- near-interface C_O plus H in an a-HfO2/a-InGa3Zn2O8 stack, a-InGa3Zn2O8 side of interface 2, d = 6.8 Å: r²SCAN (remark: one site in one model; a metastable level in HSE06; the glass itself may hold the carrier; includes a wider rearrangement of the stack; the same calculation in HSE06 missed its lab check) Fermi level above the amorphous InGa3Zn2O8 VBM at which charge states +2 and +1 have equal formation energy 0.64 eV, Fermi level above the amorphous InGa3Zn2O8 VBM at which charge states 0 and -1 have equal formation energy 1.01 eV
- N_O near the a-Al2O3/a-InGa3Zn2O8 interface, a-InGa3Zn2O8 side of interface 1, d = 6.3 Å: TASK (remark: one site in one model; a metastable level in HSE06; includes a wider rearrangement of the stack; its depth differs with its charge; the same calculation in HSE06 missed its lab check) Fermi level above the amorphous InGa3Zn2O8 VBM at which charge states +2 and +1 have equal formation energy 1.44 eV